When the reaction Hf-N-H* + TaCl5 → Hf-N-TaCl4* + HCl (next cycle's ligand exchange; following N-H* + HfCl4 → N-HfCl3* + HCl and then N-HfCl3* + NH3 → N-HfCl2(NH2)* + HCl and then N-HfCl2(NH2)* + NH3 → N-HfCl(NH2)2* + HCl and then N-HfCl(NH2)2* + NH3 → N-Hf(NH2)3* + HCl; the grafted Hf is bonded to one N and two NH2 of the surface) on beta-Si<sub>3</sub>N<sub>4</sub> (0001) surface, 6.0 NH<sub>2</sub>/nm² + 6.0 NH/nm² (surface cell area 1.50 nm²) is calculated with ωB97M-V//r2SCAN+rVV10 (remark: r2SCAN+rVV10 missed its lab check on barriers; a higher saddle may lie on the way; other bonds change too), the E<sub>a</sub> from the adsorbed state is 0.81 eV and the overall activation energy, largest rise from any state to a later one, with desorption included is 1.70 eV.
When an O atom (in C3H5O2; bonded to C) of reacted EtCOOH (split into C3H5O2 (on Si) and H (on O)) on dried non-crystalline SiO<sub>2</sub> with strained, surface-exposed Si and free OH at an areal density of 1.4 nm⁻² (coverage = 0.69/nm2) is calculated with r2SCAN ΔSCF on r2SCAN+rVV10 geometries (remark: not checked against measurements; one small patch, and a learned potential made the glass; the surface is metastable, as it has a lower form; other products may be lower), the core-level O 1s binding-energy shift (relative to O bonded to C in gaseous EtCOOH) is -0.03 eV, the initial-state part of the O 1s shift (relative to O bonded to C in gaseous EtCOOH) is 0.92 eV and the final-state (screening) part of the O 1s shift (relative to O bonded to C in gaseous EtCOOH) is -0.95 eV.
We ran harmonic transition-state theory on RPBE//rev-vdW-DF2 on (CH<sub>3</sub>)<sub>3</sub>CN* → CH<sub>3</sub>C(CH<sub>2</sub>)(CH<sub>3</sub>)N* + H* on Mo(110) and found that its 200 °C forward rate constant, log10(k/s⁻¹) is 3.5, its 300 °C forward rate constant, log10(k/s⁻¹) is 5.1, its 400 °C forward rate constant, log10(k/s⁻¹) is 6.2 and its log10 of the reverse rate constant in s⁻¹ at 300 °C, per site at unit coverages is 4.6.
When a Si dangling bond (three O back bonds) near the SiO<sub>2</sub>/Si(001) interface (model 3) (3.6 Å into the amorphous SiO2 from interface 2, total charge 0, reaction: Si• + NH3 → Si-NH2 + H) is calculated with HSE06 + transition-state theory with a kT/h prefactor (remark: one path at one site in one model; the bonds that change differ from those named; the products have a lower arrangement; not checked against measurements), the common logarithm of the zero-point-corrected back-reaction rate in s⁻¹ at 125 °C is 7.6 and the common logarithm of the zero-point-corrected back-reaction rate in s⁻¹ at 400 °C is 10.0.
We ran HSE06 on silicon replacing nitrogen in wurtzite AlN and found that its nearest-neighbour Si–N distance, charge state +5 is 1.79 Å, its Si off-site displacement, q = +5 is 1.52 Å, its nearest-neighbour Si–N distance, charge state +2 is 1.89 Å, its Si off-site displacement, q = +2 is 0.57 Å, its nearest-neighbour Si–Al distance, charge state +1 is 2.26 Å and its Si off-site displacement, q = +1 is 0.16 Å.
We ran rev-vdW-DF2//r2SCAN+rVV10 on the reaction O-H* + In(NMe2)3 → O-In(NMe2)2* + HNMe2 (first ligand exchange) on bixbyite In<sub>2</sub>O<sub>3</sub>(111) with a bridging hydroxyl coverage of 3.4 OH/nm² (surface cell area 1.78 nm²) (remark: not checked against measurements; the path is probably at a poor site) and found that its ΔE<sub>rxn</sub> from the separated reactants to the separated products is -1.76 eV, its pre-desorption reaction energy, from separated reactants to adsorbed products is -2.54 eV and its energy cost of desorbing the gaseous product from the surface is 0.77 eV.
We ran HSE06 on r2SCAN geometries on an O atom (bonded to 1 In, 1 Ga and 1 Zn; 3.99 Å from the defect) at an O vacancy (charge 0; the missing O was bonded to 2 Ga and 1 Zn; nearest metals In at 2.1 Å, Zn at 2.1 Å, Ga at 2.2 Å, Ga at 2.9 Å and In at 3.2 Å) in amorphous InGaZnO<sub>4</sub> (remark: such values missed their lab check; a learned potential made the glass) and found that its C_Q (e²qQ/h) of ¹⁷O is 4.94 MHz.
When the gas-phase dissociative electron attachment e⁻ + WOCl4(PMe3) → WOCl3(PMe3)⁻ + Cl is calculated with ωB97M-V//ωB97X-D3(BJ) (remark: not checked against measurements; far from the other functionals), the thermodynamic threshold (T = 0 K) is 0.17 eV.